## Au7CuSn8 (P-3m1), neutral gold monovacancy (V_{Au}) (site 2 of 4), simulation box of 48 atoms
r2SCAN results
mean outward shift of the defect site's first shell of neighbours: -0.117 Å
largest shift of a host atom: 0.136 Å

## Mn2Cr3AlS8 (R-3m), neutral sulfur monovacancy (V_{S}) (next to 1 Al, 2 Cr and 1 Mn), simulation box of 28 atoms
r2SCAN results
mean outward shift of the defect site's first shell of neighbours: -0.059 Å
largest shift of a host atom: 0.407 Å

## Pd2NiSe4 (Imma), neutral Ni vacancy, 28-atom cell
r2SCAN results
mean outward shift of the defect site's first shell of neighbours: 0.012 Å
largest shift of a host atom: 0.089 Å

## Ti2IrRhCo2Al2 (P-4m2), neutral aluminum-on-cobalt antisite (Al_{Co}) (site 1 of 2), simulation box of 32 atoms
r2SCAN results
mean outward shift of the defect site's first shell of neighbours: 0.064 Å
largest shift of a host atom: 0.068 Å

## vacancy-ordered double perovskite rubidium hexachlorozirconate, neutral rubidium monovacancy (V_{Rb}), simulation box of 36 atoms
r2SCAN results
mean outward shift of the defect site's first shell of neighbours: 0.064 Å
largest shift of a host atom: 0.064 Å

## LaScPd6 (P4/mmm), neutral palladium monovacancy (V_{Pd}) (next to 8 Pd and 4 Sc), simulation box of 32 atoms
r2SCAN results
mean outward shift of the defect site's first shell of neighbours: -0.038 Å
largest shift of a host atom: 0.062 Å

## CaRh4P3 (P4/mmm), neutral P vacancy (8-fold site), 32-atom cell
r2SCAN results
mean outward shift of the defect site's first shell of neighbours: 0.021 Å
largest shift of a host atom: 0.085 Å

## BeCu2Cl4 (I-42m), neutral chlorine monovacancy (V_{Cl}), simulation box of 35 atoms
r2SCAN results
mean outward shift of the defect site's first shell of neighbours: -0.700 Å
largest shift of a host atom: 1.056 Å

## Ga3Al5P6As2 (Pm), neutral Al vacancy (site 2 of 5), 32-atom cell
r2SCAN results
mean outward shift of the defect site's first shell of neighbours: -0.032 Å
largest shift of a host atom: 0.084 Å

## SrZnSb2 (P4/nmm), neutral antimony-on-zinc antisite (Sb_{Zn}), simulation box of 32 atoms
r2SCAN results
mean outward shift of the defect site's first shell of neighbours: 0.142 Å
largest shift of a host atom: 0.189 Å

## In3GaAl4As8 (Pm), neutral aluminum monovacancy (V_{Al}) (site 1 of 4), simulation box of 32 atoms
r2SCAN results
mean outward shift of the defect site's first shell of neighbours: -0.102 Å
largest shift of a host atom: 0.325 Å

## FeCo2PdNi4 (P-4m2), neutral palladium monovacancy (V_{Pd}), simulation box of 32 atoms
r2SCAN results
mean outward shift of the defect site's first shell of neighbours: -0.077 Å
largest shift of a host atom: 0.104 Å

## In8P6AsSb (Amm2), neutral indium monovacancy (V_{In}) (next to 1 As, 2 P and 1 Sb), simulation box of 32 atoms
r2SCAN results
mean outward shift of the defect site's first shell of neighbours: -0.636 Å
largest shift of a host atom: 2.268 Å

## Cd3Zn2S3Te2 (I-4m2), neutral cadmium monovacancy (V_{Cd}) (next to 4 S), simulation box of 30 atoms
r2SCAN results
mean outward shift of the defect site's first shell of neighbours: -0.069 Å
largest shift of a host atom: 0.225 Å

## MnAuZn2 (I-4m2), neutral zinc-on-manganese antisite (Zn_{Mn}), simulation box of 32 atoms
PBEsol results
mean outward shift of the defect site's first shell of neighbours: 0.008 Å
largest shift of a host atom: 0.024 Å

## V2Mn3Ru3 (R3m), neutral manganese monovacancy (v_{Mn}) (next to 3 Mn, 5 Ru and 6 V), simulation box of 32 atoms
r2SCAN results
remark: doubtful
mean outward shift of the defect site's first shell of neighbours: -0.066 Å
largest shift of a host atom: 0.298 Å

## MgCd2Zn4O7 (Cm), neutral oxygen monovacancy (V_{O}) (site 4 of 7), simulation box of 42 atoms
r2SCAN results
mean outward shift of the defect site's first shell of neighbours: -0.040 Å
largest shift of a host atom: 0.317 Å

## Pd12Ag3Cu (P4/mmm), neutral palladium-on-silver antisite (Pd_{Ag}) (site 1 of 2), simulation box of 32 atoms
r2SCAN results
mean outward shift of the defect site's first shell of neighbours: -0.015 Å
largest shift of a host atom: 0.023 Å

## BiIn3Sb2Te9 (P1), neutral Te vacancy (site 3 of 9), 30-atom cell
r2SCAN+D3(BJ) results
mean outward shift of the defect site's first shell of neighbours: 0.146 Å
largest shift of a host atom: 0.289 Å

## SrAlVO5 (C2/c), neutral strontium monovacancy (v_{Sr}), simulation box of 32 atoms
r2SCAN results
mean outward shift of the defect site's first shell of neighbours: 0.057 Å
largest shift of a host atom: 0.190 Å

## U2PtC2 (I4/mmm), neutral uranium monovacancy (V_{U}), simulation box of 25 atoms
PBEsol results
mean outward shift of the defect site's first shell of neighbours: 0.193 Å
largest shift of a host atom: 0.221 Å

## Cs2PtH4 (P42/mnm), neutral hydrogen monovacancy (V_{H}) (site 2 of 2), simulation box of 28 atoms
r2SCAN results
mean outward shift of the defect site's first shell of neighbours: 0.036 Å
largest shift of a host atom: 0.036 Å

## Zr4AlAs (P4/mcc), neutral zirconium monovacancy (V_{Zr}), simulation box of 24 atoms
r2SCAN results
mean outward shift of the defect site's first shell of neighbours: -0.105 Å
largest shift of a host atom: 0.200 Å

## Sn3Ge4S3Te4 (Cm), neutral sulfur monovacancy (V_{S}) (site 1 of 3), simulation box of 42 atoms
r2SCAN results
mean outward shift of the defect site's first shell of neighbours: 0.007 Å
largest shift of a host atom: 0.289 Å